First-principles data

Task: estimate the PBEsol on HSE06 bands with spin–orbit coupling result for n-type conduction in WZ InP.
Answer: m*_DOS (all valleys, 300 K) 0.094 mₑ, effective DOS at 300 K 0.073 ×10¹⁹ per cm³, S (model, 1e18 cm⁻³, 300 K) -160 μV/K, highest model-predicted power factor (PF) at 300 K 15 μW/(cm K²), high-frequency dielectric constant 9.30 and static relative permittivity 12.0

Task: estimate the PBEsol on HSE06 bands result for n-type conduction in ilmenite-type ZnGeO₃.
Answer: m*_DOS (all valleys, 300 K) 0.27 mₑ, effective DOS at 300 K 0.35 ×10¹⁹ per cm³, S (model, 1e18 cm⁻³, 300 K) -280 μV/K, highest model-predicted power factor (PF) at 300 K 3.9 μW/(cm K²), high-frequency dielectric constant 3.90 and static relative permittivity 15.1